First-principles data

B1 BaO, (110)-plane biaxial strain: -0.5% by DD-r2SCANH -> calculated lowest direct bandgap 4.114 eV [experimental value: unstrained BaO (NaCl type, Fm-3m): smallest direct gap 3.98 eV (single crystal, 2 K, direct gap at X point)]
L1₂-ordered Pt₃Ag by rev-vdW-DF2 (remark: without LO-TO splitting) -> highest phonon wavenumber at q = 0 (without LO–TO splitting) 203 1/cm
NaO₂Cl [C2/c, no. 15] by r2SCAN -> softest optical mode frequency at q = 0 (negative if unstable) 78.87 1/cm, average high-frequency dielectric constant 2.547, direction-averaged n(0) 1.596
Sc4NSe3 [Cmmm] by r2SCAN+D3(BJ) -> E_f -1.88 eV atom⁻¹
YScV₂O₈ [I4̄, no. 82] by r2SCAN -> V/N 11.1 Å³/atom
LuCuO₂ [R3̄m, no. 166] by B3PW91 -> calculated energy gap 4.25 eV
InAlP₂ [R3m, no. 160] by HSE06 (remark: without LO-TO splitting) -> highest phonon wavenumber at q = 0 (without LO–TO splitting) 450 1/cm
La2Al3Ge [P-6m2] by PBEsol -> E_f -0.58 eV atom⁻¹
BSi₂As [I4̄2d, no. 122] by LDA (remark: doubtful: it includes the strain energy of another functional's geometry) -> E_f -0.07 eV atom⁻¹
RuPt [P4/mmm, no. 123], keeping the CoPt lattice by r2SCAN -> average nearest-neighbor distance ⟨d_NN⟩ 2.656 Å, average distance from the Ru site to its 12 nearest neighbors 2.662 Å
CaWO₄ [P2/c, no. 13], (100)-plane biaxial strain: -0.8% by r2SCAN -> unit cell dimension a 5.192 Å, lattice constant b 5.669 Å, lattice parameter c 5.147 Å, density 6.330 g/cm³, average nearest-neighbor distance ⟨d_NN⟩ 1.905 Å, distance from oxygen to the closest atom in its first coordination shell 1.777 Å [experimental value: unstrained CaWO4 (scheelite, I41/a): density 6.1 g/cm³ (synthetic)]
GaAl₂P₂As [P3m1, no. 156] by PET-MAD-S 1.6+D3(BJ) (machine-learned potential) -> E_f -0.60 eV atom⁻¹
Si₃C [R3m, no. 160], P = 7.5 GPa by LDA -> V/N 13.3 Å³/atom
perovskite KMgF₃ [Pm3̄m, no. 221], shear strain of +2.25% between the [001] and [110] directions by r2SCAN -> calculated lowest direct bandgap 8.614 eV
Li₂AlGaI₈ [C2, no. 5], +1.5% uniaxial deformation along [001] by MVS -> calculated lowest direct bandgap 3.732 eV
Mg₂GaAsN₄ [Pmn2₁, no. 31] by LDA -> average electron effective mass 0.23 m₀